[B3LYP-D4/C-PCM] Si–N bond cleavage in Si(CH2SiH3)(OH)2-NHSiH3 (a cluster model of SiCN) by F⁻ in aqueous solution, explicit solvation by 3 further H2O, 1 mol dm⁻³ etchant, by an associative mechanism (remark: this method missed its lab check; ωB97M-V's Si-N barriers are far below those from measured etch rates): G(top) − G(bottom) at 25 °C for the two points that set the ωB97M-V barrier = 92.8 kJ mol⁻¹
[B3LYP-D4/C-PCM] aqueous cleavage of the Si-Si bond of Si(OSiH3)(SiH3)2-SiH3 (a cluster model of silicon under its native oxide) by F⁻, explicit solvation by 3 further H2O, 1 mol dm⁻³ etchant, by an associative mechanism (remark: this method missed its lab check): G(top) − G(bottom) at 25 °C for the two points that set the ωB97M-V barrier = 109.6 kJ mol⁻¹